| Compound | Symmetry | System | Method | Remark | Result |
|---|---|---|---|---|---|
| amorphous SiO₂ with 4.1×10¹⁴ OH/cm² | - | reaction [C4H7O2]* + HfCp(NMe2)3 → NMe2* + [C4H7O2]Hf(C5H5)(NMe2)2 (HfCp(NMe2)3 = (cyclopentadienyl)tris(dimethylamido)hafnium) at a full inhibitor layer of butanoic acid (bound by nPrCOOH + OH* → C4H7O2* + H2O; 3.4 per nm²), less one molecule per cell,, 1.45 nm² periodic slab model | rev-vdW-DF2//r²SCAN+rVV10 | not checked against measurements; one patch of a glass that a learned potential made; the separated products may be too high; the slab has a lower form | reaction energy from the separated reactants to the separated products -0.51 eV |
| gas-phase reaction GaMe2(OiPr) → GaMe2(OH) + propene | - | - | transition-state theory on ωB97M(2)//PBE0-D3(BJ) | not checked against measurements | common logarithm of the unimolecular rate coefficient in the high-pressure limit (s⁻¹), 200 °C -15.4; common logarithm of the unimolecular rate coefficient in the high-pressure limit (s⁻¹), 300 °C -10.3; common logarithm of the unimolecular rate coefficient in the high-pressure limit (s⁻¹), 400 °C -6.7 |
| an O vacancy near the interface of amorphous Al2O3 on amorphous InGa3Zn2O8 | - | 1.2 Å into the amorphous Al2O3 from interface 1, at a site bonded to 2 Al + 1 Ga | TASK | one site in one model; a nearby site is lower; a lower state of another sort isn't counted; includes a wider rearrangement of the stack; not converged with the cell's size; a lower structure may be missing; the same calculation in HSE06 missed its lab check | effective correlation energy U_eff at charge state +1 -0.74 eV |
| a Ge dangling bond (backed by three Si) with added H near the interface of SiO2 on relaxed Si0.75Ge0.25(001) | - | 0.6 Å into the Si0.75Ge0.25 from interface 2 | HISS | one site in one model; a lower structure may be missing; the same calculation in HSE06 missed its lab check | hydrogen binding energy (positive when bound, relative to the free atom) for a charge-conserving reaction at q = 0 3.36 eV; H binding energy E_b (free-atom reference, E_F at the Si₀.₇₅Ge₀.₂₅ VBM, positive = bound) 3.36 eV; hydrogen binding energy referenced to the isolated atom (Fermi energy at the center of the Si₀.₇₅Ge₀.₂₅ bandgap, positive if favorable) 3.36 eV; E_b vs. free H atom (E_F = E_c of Si₀.₇₅Ge₀.₂₅, > 0 if bound) 2.73 eV |
| a-Ga₂O₃ | - | O atom (bonded to 3 Ga; 3.12 Å from the defect) at interstitial H (charge -1; as H on metal; nearest metals Ga at 1.5 Å, Ga at 3.0 Å, Ga at 3.1 Å, Ga at 3.1 Å and Ga at 3.2 Å) | LAK on r²SCAN geometries | such values missed their lab check; a learned potential made the glass; usually not the lowest form at this charge | NQCC C_Q for ¹⁷O 5.52 MHz |
| CH₂NC* → CHNC* + H* on Mo(111) | - | - | RPBE//rev-vdW-DF2 | - | E_a from the adsorbed reactant 0.35 eV |
| α-Al₂O₃ (0001) (hydroxylated, bridging OH: 15.3 nm⁻²) | - | O atom (bonded to C and Hf; one of 4 alike) of intact adsorbed Hf(OiPr)4, at a coverage of 0.73/nm² | HSE06 ΔSCF on r²SCAN+rVV10 geometries | its lab check passed, but had no case like this | oxygen 1s ionisation energy referred to the adsorbate-free surface's vacuum level after calibration against a single measured line 535.57 eV; O 1s core-level shift with respect to the substrate line 1.42 eV |
| aqueous cleavage of the Si-Si bond of Si(OSiH3)(SiH3)2-SiH3 (a cluster model of silicon under its native oxide) by HF | - | explicit solvation by 3 further H2O, 1 mol dm⁻³ etchant, by an associative mechanism | ωB97M-V/SMD//B3LYP-D4 | this method missed its lab check | ΔG‡ at 25 °C (maximum rise in G from the reactants or any prior minimum) 97.0 kJ/mol; log10 of the pseudo-first-order Eyring rate constant per bond in s⁻¹ at 25 °C and 1 mol/L etchant -4.2; dilute-limit log k at 25 °C (k = second-order Eyring rate constant per bond in M⁻¹ s⁻¹) -4.2 |
| gaseous α-terpinene | - | name: 1-isopropyl-4-methyl-1,3-cyclohexadiene | ωB97M-V without VV10//ωB97X-D3(BJ) | - | permanent dipole moment (PDM) 0.65 D; isotropic static electronic polarizability 18.4 Å^3 |
| zinc-blende AlAs | F-43m | Zr on Al's site | DD-RSH-CAM | less sure for a partly filled d or f shell; this method missed its lab check | (+/0) CTL above the VBM 1.60 eV; (+/0) CTL below the CBM 0.64 eV |
| zinc-blende BP | F-43m | Sb on B's site, neutral | r²SCAN + T-matrix and Boltzmann transport | this method missed its lab check; rough, as its electronic state depends on the k-points | defect concentration for a 10% reduction in lattice thermal conductivity at room temperature 1.9e+18 per cm³; defect concentration for a 50% reduction in lattice thermal conductivity at room temperature 2.8e+19 per cm³ |
| Si3N4 on Si(001) | - | Si atom (bonded to 1 H at 1.61 Å and 3 Si at 2.33 to 2.36 Å; bonded to the added H; 7.7 Å into the Si from the interface) at interstitial H (charge +1; 8.3 Å into the Si from the interface) in a stack | DFT-HSE06 | one small model of the interface | silicon partial atomic charge (IAO scheme, ground state) 0.21 e |
| amorphous In-Ga-Zn oxide (In:Ga:Zn = 3:1:2) | - | O atom (bonded to 2 In and 1 Ga; 3.89 Å from the defect) at interstitial H (charge -1; as H on metal; nearest metals Zn at 1.8 Å, In at 1.9 Å, Zn at 2.5 Å, In at 2.7 Å and Ga at 3.3 Å) | HSE06 on r²SCAN geometries | such values missed their lab check; a learned potential made the glass; usually not the lowest form at this charge; includes a lasting rearrangement of the glass | NQCC C_Q for ¹⁷O -4.92 MHz |
| the gas-phase dissociative ionization e⁻ + SOF2 → SF2⁺ + O + 2 e⁻ | - | - | PBE0-D3(BJ)//ωB97X-D3(BJ) | not checked against measurements | minimum energy thermochemically required for the reaction at 0 K 15.40 eV |
| CCO adsorbed on Rh(211) | - | - | rev-vdW-DF2 | - | minimum adsorbate–surface C–Rh distance 2.00 Å; d_C–C of the adsorbed species 1.47 Å; d(C–O) in the adsorbate 1.22 Å |
| reaction CpH* → (Cp)* + H* on Si-terminated PtSi(011) (axes b < a < c) | - | - | r²SCAN+rVV10//rev-vdW-DF2 | the same calculation in rev-vdW-DF2 missed its lab check; a much lower path may exist | E_a from the adsorbed reactant 1.56 eV; E_TS − E(gas-phase reactant) -1.02 eV |